Calculated properties

(110) tetragonal Ba2Se3 surface (I4_1md, no. 109), slab thickness = 12.8 Å by HISS+SOC -> theoretical direct band gap 2.373 eV
(100) orthorhombic AlGaN2 surface (Pca2_1, no. 29), slab thickness = 8.2 Å by DFT-LDA -> theoretical direct band gap 2.211 eV
(100) tetragonal Cd4SSe2Te surface (I-42m, no. 121), slab thickness = 9.2 Å by r2SCAN meta-GGA (remark: doubtful: the cell's symmetry or starting geometry may have kept it from a lower structure) -> theoretical direct band gap 0.742 eV
SrHgO2, (11-20) film, about 12 Å thick by PBEsol+D3(BJ) -> theoretical direct band gap 2.370 eV
RbAg2Cl3 (Immm), (010) surface, 8.2 Å film by r2SCAN meta-GGA -> theoretical direct band gap 2.764 eV
orthorhombic PbS3Sn (Pnma, no. 62) by HISS -> theoretical direct band gap 1.761 eV; vs expt.: band gap = 1.05 eV (orthorhombic)
trigonal H2ILa (P-3m1, no. 164), two-dimensional crystal, 1 layer thick by N12-SX -> theoretical direct band gap 3.488 eV, harmonic mean of the directional hole effective masses 0.901 m_e
monoclinic dialuminum trisulfide (Al2S3) (C2/m, no. 12), (100) surface plane, slab thickness = 14.9 Å by GW (G₀W₀@r2SCAN) -> theoretical direct band gap 3.554 eV; vs expt.: bulk Al2S3 (P61): band gap = 4.1 eV
orthorhombic scandium sesquitelluride (Sc2Te3) (Immm, no. 71), (010) surface plane, slab thickness = 14.4 Å by BEEF-vdW -> theoretical direct band gap 0.521 eV
(100) tetragonal AlAs2In2N surface (I-4m2, no. 119), slab thickness = 4.0 Å by HSEsol -> theoretical direct band gap 1.189 eV
rutile MgF2 (P42/mnm) by HISS -> theoretical direct band gap 10.72 eV; vs expt.: band gap = 12.0 eV
HfS (I41md) by HSEsol -> theoretical direct band gap 0.414 eV